Simulation summary

Task: estimate the GGA-PBEsol result for ThTlInF6 (space group P-6, hexagonal) (under biaxial strain of +1.5% in the (0001) plane).
Answer: mean clamped-ion dielectric constant 3.493 and isotropically averaged refractive index n(λ → ∞) 1.869

Task: estimate the PBEsol+SOC result for Ca2CuO3 (space group Immm, orthorhombic).
Answer: electronic DOS in a window of about ±0.2 eV centered on the Fermi energy 0.119 states/eV per atom